Computed values

## the gas-phase dissociation Mo(NtBu)(NH2)⁺ → Mo(NH2)⁺ + NtBu
ωB97M-V//ωB97X-D3(BJ) results
remark: not checked against measurements
dissociation energy at 0 K: 4.71 eV

## gas-phase dissociation HfCl4(thf)⁺ → HfCl4⁺ + THF, thf: tetrahydrofuran
ωB97M-V//ωB97X-D3(BJ) results
remark: not checked against measurements
dissociation energy at 0 K: 2.76 eV